DFT results

formula, space group, method, result, observed
hexagonal Nb5Si3B, P6_3/mcm, r²SCAN, density 6.99 g/cm³; energy above competing phases -6 meV/atom; cohesive energy 6.55 eV/atom; states at Fermi level 0.46 per eV per atom, -
La5AgSe8, I-4, r2SCAN+rVV10, density 6.48 g/cm³; energy above competing phases 16 meV/atom; cohesive energy 5.39 eV/atom, -
orthorhombic Co2TeSeBr2, Pmm2, r2SCAN+rVV10, density 6.08 g/cm³; energy above competing phases 139 meV/atom; cohesive energy 3.34 eV/atom; states at Fermi level 0.16 per eV per atom, -
chalcopyrite GaAgSe2, -, r²SCAN, density 5.60 g/cm³; energy above competing phases -39 meV/atom; cohesive energy 3.23 eV/atom, "density 5.71 g/cm³ (single crystal), cohesive energy 3.651 eV per atom (mass spectrometry)"
rhombohedral chromium titanium nitride CrTiN2, R-3m, r2SCAN+U, density 5.71 g/cm³; energy above competing phases 23 meV/atom; states at Fermi level 0.25 per eV per atom, -
MoRu3, P63/mmc, r²SCAN, density 11.86 g/cm³; energy above competing phases -21 meV/atom; cohesive energy 6.17 eV/atom; states at Fermi level 0.98 per eV per atom, -
cubic lanthanum copper chromium oxide LaCu3Cr4O12, Im-3, r2SCAN+U, density 6.18 g/cm³; energy above competing phases -19 meV/atom, -
cubic intermetallic MgNi4Pt, F-43m, r²SCAN, density 10.21 g/cm³; energy above competing phases 162 meV/atom; cohesive energy 4.48 eV/atom; states at Fermi level 0.90 per eV per atom, -
triclinic lithium molybdenum sulfide LiMoS2, P-1, r2SCAN+rVV10, density 4.55 g/cm³; energy above competing phases 1 meV/atom; cohesive energy 4.59 eV/atom, -
monoclinic SnHgAg2Se3S, Cm, r2SCAN+rVV10, density 6.27 g/cm³; energy above competing phases 24 meV/atom; cohesive energy 2.98 eV/atom, -
monoclinic Sc3O6B, Cm, r²SCAN, density 3.58 g/cm³; energy above competing phases 89 meV/atom; cohesive energy 7.01 eV/atom, -
monoclinic ScB3O6, C2, r²SCAN, density 2.51 g/cm³; energy above competing phases 42 meV/atom; cohesive energy 6.84 eV/atom, -
HgTiS2, R-3m, r2SCAN+rVV10, density 5.94 g/cm³; energy above competing phases 46 meV/atom; cohesive energy 4.06 eV/atom; states at Fermi level 0.27 per eV per atom, -
tetragonal calcium cobalt arsenide CaCo2As2, I4/mmm, r²SCAN, density 6.32 g/cm³; energy above competing phases -3 meV/atom; cohesive energy 4.04 eV/atom; states at Fermi level 0.43 per eV per atom, -
orthorhombic calcium holmium iron oxide CaHoFe2O6, Pmn2_1, r²SCAN, density 6.31 g/cm³; energy above competing phases 3 meV/atom, -
MnZnSb, P21/m, r²SCAN, density 7.06 g/cm³; energy above competing phases 39 meV/atom; cohesive energy 2.53 eV/atom; states at Fermi level 0.40 per eV per atom, "MnZnSb (ZrSiSe type, P4/nmm): density 7.11 g/cm³ (refined occupancies Mn 0.889, Zn 0.942, X-ray diffraction)"
PdCu7, Fm-3m, r²SCAN, density 9.57 g/cm³; energy above competing phases 6 meV/atom; cohesive energy 3.97 eV/atom; states at Fermi level 0.26 per eV per atom, -
rhombohedral Sc2C3N6, R-3c, r2SCAN+rVV10, density 2.38 g/cm³; energy above competing phases -56 meV/atom; cohesive energy 6.38 eV/atom, -
cubic dysprosium vanadium oxide Dy2V2O7, Fd-3m, HSE, density 7.23 g/cm³; energy above competing phases 55 meV/atom, -
cubic cesium thallium iron fluoride Cs2TlFeF6, Fm-3m, r2SCAN+U, density 5.41 g/cm³; energy above competing phases -15 meV/atom, -
tetragonal zinc gold tin selenide ZnAu2SnSe4, I-4, HSE, density 7.11 g/cm³; energy above competing phases 75 meV/atom, -
Zr2Ir3In2, R3m, r²SCAN, density 12.39 g/cm³; energy above competing phases -13 meV/atom; cohesive energy 6.11 eV/atom; states at Fermi level 0.72 per eV per atom, -
AgS2, Pa-3, r²SCAN, density 4.80 g/cm³; energy above competing phases -18 meV/atom; cohesive energy 3.01 eV/atom; states at Fermi level 0.44 per eV per atom, -
rhombohedral intermetallic RbAgCd2, R3m, vdW-DF3-opt2, density 5.38 g/cm³; energy above competing phases 23 meV/atom; states at Fermi level 0.43 per eV per atom, -
monoclinic Sb2P3Te9, P2_1/c, r2SCAN+rVV10, density 5.44 g/cm³; energy above competing phases 99 meV/atom; cohesive energy 2.72 eV/atom, -
orthorhombic Re2YSiC, Pnma, GGA-PBEsol, density 10.84 g/cm³; energy above competing phases -4 meV/atom; states at Fermi level 0.36 per eV per atom, -
cubic ordered Mg0.75Zn0.25O, Pm-3m, r2SCAN+rVV10, density 4.49 g/cm³; energy above competing phases 17 meV/atom; cohesive energy 4.98 eV/atom, -
orthorhombic SnAg2SeS2, Cmc2_1, r²SCAN, density 5.16 g/cm³; energy above competing phases 13 meV/atom; cohesive energy 3.20 eV/atom, -
monoclinic titanium selenide TiSe3, P2_1/m, vdW-DF3-opt2, density 5.62 g/cm³; energy above competing phases 6 meV/atom; states at Fermi level 0.27 per eV per atom, -
monoclinic copper iron vanadium oxide CuFeV4O12, C2, r2SCAN+U, density 3.58 g/cm³; energy above competing phases 19 meV/atom, -
tetragonal scandium tin oxide Sc3SnO, P4/mbm, r2SCAN+rVV10, density 5.12 g/cm³; energy above competing phases 51 meV/atom; cohesive energy 5.45 eV/atom; states at Fermi level 0.62 per eV per atom, -
Ba5CdZn2, I4/mcm, r2SCAN+rVV10, density 4.65 g/cm³; energy above competing phases 31 meV/atom; cohesive energy 2.14 eV/atom; states at Fermi level 0.70 per eV per atom, -